r²SCAN+rVV10 predicts that a surface Ru atom (bonded to 6 Al and 4 Ru, and to 2 C and Ru of the adsorbate; 0.3 Å above the adsorbate-free surface's top heavy atom) beside reacted RuCp2 (split into C10H9Ru (on Al and Ru) and H (on Ru)) on clean RuAl(110) (θ = 1.00 nm⁻²) (remark: other products may be lower) has a minimum Ru–Al bond length of 2.58 Å, a longest Ru–Al bond length of 2.79 Å, a shortest Ru–Ru bond of 2.93 Å, a maximum Ru–Ru bond length of 3.17 Å, a shortest surface–adsorbate Ru–C distance of 2.13 Å and a d_max(Ru–C_ads) of 2.34 Å.